Simulation summary

When O at the Cu(111)/W(110) coincidence interface (most compressed Cu site substituted, 1.11 nm² of interface per solute atom, supercell of 10:8 surface unit cells, rotated 5.3°, strain on W -0.3% and -2.3%) is calculated with r²SCAN (remark: not checked against measurements; an idealized interface, with no sites tried inside the W), the E_seg relative to an interstitial site in bulk Cu (negative if bound) is 0.21 eV.
When H at the Cu(111)/Mo(110) coincidence interface (one impurity atom per 1.11 nm², near-coincidence match of 10:8 surface cells, in-plane rotation 5.3°, misfit accommodated by straining the molybdenum 0.3% and -1.7%) is calculated with RPBE (remark: not checked against measurements; an idealized interface, with no sites tried inside the Mo), the solute trapping energy at the most stable trap site relative to an interstitial site in bulk Cu, negative if trapped is -0.45 eV.